Compound	System	Functional	Remark	Result
amorphous InGaO_x (In/Ga = 2/1)	Ga atom (bonded to 4 O; 3.67 Å from the defect) at interstitial H (charge -1; as H on metal; nearest metals In at 1.7 Å, Ga at 2.6 Å, In at 2.8 Å, In at 3.0 Å and In at 3.4 Å)	LAK on r²SCAN geometries	such values missed their lab check; a learned potential made the glass; usually not the lowest form at this charge; includes a lasting rearrangement of the glass	⁷¹Ga NMR quadrupolar coupling parameter C_Q 25.7 MHz
amorphous GaZnO_x (Ga/Zn = 5/1)	Ga atom (bonded to 5 O at 1.85 to 2.05 Å), defect-free, quenched sample 5	LAK on r²SCAN geometries	such values missed their lab check; a learned potential made the glass	⁷¹Ga NMR quadrupolar coupling parameter C_Q -18.2 MHz
amorphous InGaO_x (In/Ga = 1/2)	Ga atom (bonded to 4 O; 3.50 Å from the defect) at interstitial H (charge -1; as H on metal; nearest metals Ga at 1.5 Å, In at 2.7 Å, Ga at 2.8 Å, Ga at 3.5 Å and Ga at 3.6 Å)	r²SCAN	such values missed their lab check; a learned potential made the glass; usually not the lowest form at this charge; includes a lasting rearrangement of the glass	⁷¹Ga NMR quadrupolar coupling parameter C_Q -21.0 MHz; electric field gradient asymmetry parameter 0.56
amorphous GaZnO_x (Ga/Zn = 2/1)	Ga atom (bonded to 4 O; to 5 O without the defect; 2.47 Å from the defect) at an O vacancy holding one H (charge +1; as H on metal; the missing O was bonded to 2 Ga and 1 Zn; nearest metals Zn at 1.9 Å, Ga at 2.0 Å, Ga at 2.5 Å, Ga at 3.1 Å and Ga at 3.2 Å)	LAK on r²SCAN geometries	such values missed their lab check; a learned potential made the glass	⁷¹Ga NMR quadrupolar coupling parameter C_Q 6.6 MHz
amorphous InGaO_x (In/Ga = 1/5)	Ga atom (bonded to 4 O; 3.33 Å from the defect) at an O vacancy holding one H (charge -1; as H on metal; the missing O was bonded to 4 Ga; nearest metals Ga at 1.4 Å, Ga at 1.8 Å, Ga at 2.3 Å, Ga at 2.5 Å and Ga at 3.3 Å)	HSE06 on r²SCAN geometries	such values missed their lab check; a learned potential made the glass; it may ionize in a larger cell; metals trap two of the electrons, and in HSE06 such forms are almost never as stable as charge +1	⁷¹Ga NMR quadrupolar coupling parameter C_Q 26.4 MHz
amorphous indium gallium zinc oxide with an atomic ratio of In:Ga:Zn = 2:3:1	Ga atom (bonded to 4 O; 3.54 Å from the defect) at an O vacancy holding one H (charge -1; as H on metal; the missing O was bonded to 1 In and 2 Ga; nearest metals Ga at 1.7 Å, In at 1.8 Å, Ga at 2.1 Å, Ga at 3.0 Å and Ga at 3.5 Å)	LAK on r²SCAN geometries	such values missed their lab check; a learned potential made the glass; the structure isn't a minimum in HSE06; metals trap two of the electrons, and in HSE06 such forms are almost never as stable as charge +1; includes a lasting rearrangement of the glass	⁷¹Ga NMR quadrupolar coupling parameter C_Q -14.0 MHz
amorphous In-Ga-Zn oxide (In:Ga:Zn = 1:4:1)	Ga atom (bonded to 4 O at 1.83 to 1.87 Å) (the higher in coupling of 2 such), defect-free, quenched sample 8	LAK on r²SCAN geometries	such values missed their lab check; a learned potential made the glass	⁷¹Ga NMR quadrupolar coupling parameter C_Q 16.7 MHz
amorphous Ga2O3	Ga atom (with a share of the trapped electrons; neighbours O at 1.89, 1.90 and 1.93 Å; nearest metal Ga at 2.52 Å; 4.05 Å from the defect) at an O vacancy holding one H (charge -1; as H on metal; the missing O was bonded to 3 Ga; nearest metals Ga at 2.0 Å, Ga at 2.0 Å, Ga at 2.6 Å, Ga at 2.7 Å and Ga at 3.0 Å)	HSE06 on r²SCAN geometries	such values missed their lab check; a learned potential made the glass; metals trap two of the electrons	⁷¹Ga NMR quadrupolar coupling parameter C_Q -19.5 MHz; electric field gradient asymmetry parameter 0.55
amorphous InGaO_x (In/Ga = 1/1)	Ga atom (bonded to 4 O at 1.85 to 1.89 Å) (the lower in coupling of 2 such), defect-free, quenched sample 5	r²SCAN with semicore states	such values missed their lab check; a learned potential made the glass	⁷¹Ga NMR quadrupolar coupling parameter C_Q -10.6 MHz
amorphous InGaO_x (In/Ga = 3/1)	Ga atom (bonded to 6 O at 1.93 to 2.16 Å), defect-free, quenched sample 8	LAK on r²SCAN geometries	such values missed their lab check; a learned potential made the glass	⁷¹Ga NMR quadrupolar coupling parameter C_Q 20.1 MHz
amorphous Ga-Zn oxide (Ga:Zn = 1:1)	Ga atom (bonded to 4 O; 3.47 Å from the defect) at an O vacancy holding two H (charge +2; as one H on metal and a hydroxyl; the missing O was bonded to 2 Ga and 1 Zn; nearest metals Ga at 1.9 Å, Ga at 1.9 Å, Ga at 3.5 Å, Zn at 3.8 Å and Ga at 3.8 Å)	r²SCAN	such values missed their lab check; a learned potential made the glass; includes a lasting rearrangement of the glass	⁷¹Ga NMR quadrupolar coupling parameter C_Q 12.0 MHz; electric field gradient asymmetry parameter 0.48